DFT results

clean Ni(111), ordered monolayer of the phosphonic acid C7H9O3P (R-PO(OH)2 → RPO3H* + ½ H2, R = benzyl), 4.81 molecules per nm², 2 per cell by optB88-vdW on rev-vdW-DF2 geometries (remark: not checked against measurements; uncertain by about 0.2 μB) → spin moment change Δm<sub>s</sub> of the FM slab on coating 0.2 μB per molecule